DFT results

formula; system; functional; remark; absorption energy per atom at the most stable site relative to N2 gas [eV]
single N atom inserted into amorphous WN; mean over cells, without zero-point energy; RPBE on rescaled r2SCAN geometries; "not checked against measurements; a cell of the glass isn't fully settled; a learned potential made the glass"; -0.08